Simulation summary

KAcPo2 in R-3m was studied in r²SCAN+rVV10, where its nearest neighbours (Ac–Po) equals 3.42 Å and its nearest neighbours (K–Po) equals 3.60 Å.
Within DFT (r2SCAN), At4O12Si in P-1, No. 2 is found to have a nearest neighbours (Si–O) of 1.79 Å and a nearest neighbours (At–O) of 1.91 Å.